Computed values

compound	symmetry	case	theory	remark	result
Mn2Ni3Li5O10	P-1, no. 2	-	r²SCAN+U shifted to the HSE06 gap	-	α_direct at λ = 589 nm 29 per μm
AuK5P2	P63/mmc, no. 194	-	r²SCAN+rVV10	-	V_zz at the Au nucleus -63.8 ×10²¹ V/m²; quadrupole asymmetry parameter for gold 0.00; modulus of the gold nuclear quadrupole coupling e²Qq/h 844 MHz; highest-frequency Au NQR line 422 MHz
orthorhombic vanadium(V) oxide	Pmmn, no. 59	interstitial vanadium, at the chemical potential limit most favorable to the defect	r²SCAN+rVV10 with HSE06 band edges	-	formation energy (E_F = E_g/2) -0.16 eV
HfNTe	Pmmn	-	r²SCAN+rVV10	-	T_vis of a 10 nm film 76 %
Zn4PtIr2	Cmmm, no. 65	-	r2SCAN	-	V_zz at the Ir nucleus -9.37 ×10²¹ V/m²; quadrupole asymmetry parameter for iridium 0.75; modulus of the iridium nuclear quadrupole coupling e²Qq/h 185 MHz; highest-frequency Ir NQR line 101 MHz; V_zz at the Pt nucleus 19.1 ×10²¹ V/m²; quadrupole asymmetry parameter for platinum 0.39
AlZn2Ir2NiZr3	Amm2, no. 38	-	r2SCAN	-	V_zz at the Ir nucleus 34.6 ×10²¹ V/m²; quadrupole asymmetry parameter for iridium 0.15
alpha-magnesium orthogermanate	-	Ge_Mg, 4c site (0.22, 0.25, 0.49), most favorable growth conditions for this defect	r²SCAN with HSE06 band edges	further charges may be stable	formation energy (E_F = E_g/2) 0.31 eV
Al2IrCo	Fm-3m, no. 225	-	r²SCAN + spin-orbit coupling	-	MAE per unit volume -10.0 MJ/m³; magnetic anisotropy ΔE -3.2 meV per magnetic atom
PtIr3La2Sb4	P-4m2, no. 115	-	r2SCAN	-	quadrupole asymmetry parameter for lanthanum 0.23; V_zz at the Pt nucleus -4.83 ×10²¹ V/m²; quadrupole asymmetry parameter for platinum 0.00
brannerite-type magnesium metavanadate	C2/m, no. 12	-	r2SCAN	-	dE_g/dP -66.1 meV/GPa
Fm-3m MgO(100) on P-43m Cu3NbSe4(100)	-	-	r²SCAN+rVV10	-	interfacial work of separation 0.52 J/m^2; interface dipole potential -1.38 eV
IrNb14Ta	Cmmm, no. 65	-	r2SCAN	-	V_zz at the Ir nucleus 2.90 ×10²¹ V/m²; quadrupole asymmetry parameter for iridium 0.62
ScAuBaTe2Se	Cmcm, no. 63	197Au Mössbauer spectrum	r²SCAN+rVV10	-	Au quadrupole splitting -0.34 mm/s; V_zz at the Au nucleus -3.17 ×10²¹ V/m²; quadrupole asymmetry parameter for gold 0.35
Ca2Mg(CO3)3	P31c	at 300 K	r2SCAN	-	wavenumber below which vibrational modes carry 90% of the heat current 192 cm^-1
C11H4O3S2	P21	-	r²SCAN+rVV10 shifted to the HSE06 gap	-	α_direct at λ = 589 nm 11 per μm
IrCoMnTa	Pmmm, no. 47	-	r2SCAN	-	quadrupole asymmetry parameter for cobalt 0.35